Calculated properties

r2SCAN meta-GGA gives the Fe3CoAl4 (110) surface in No. 139 a surface energy of 2.04 J/m².
r2SCAN meta-GGA predicts that the (010) surface of Sr2FeN2 in P-1 (remark: may be polar) has a surface energy of 0.90 J/m².
r2SCAN meta-GGA predicts that the delafossite LuAgO2 (01-12) surface in No. 166 has a surface energy of 0.84 J/m².
r2SCAN meta-GGA gives the (10-1) surface of K8Ag8Bi7InCl40 in P-1 a surface energy of 0.13 J/m².